Calculated properties

rock salt Al0.67Sc0.33N with Ca on 8.33% of the cation sites and Hf on 8.33% of the cation sites, stress-free, one quasi-random Al24Sc16Hf4Ca4N48 cell
functional: r2SCAN+rVV10
effective coordination number (ECN) of Hf: 5.9
mean bond length around Hf: 2.174 Å
effective coordination number (ECN) of N: 5.5
mean bond length around N: 2.136 Å

non-polar orthorhombic (Pbcn) HfO2 with uncompensated vacancies on 3.12% of the O sites, epitaxially constrained to the polar phase's -2% biaxially strained (001) plane, in its own most stable orientation, Hf32O62 cell
functional: r2SCAN+rVV10
effective coordination number (ECN) of Hf: 5.6
mean bond length around Hf: 2.074 Å
effective coordination number (ECN) of O: 2.9
mean bond length around O: 2.075 Å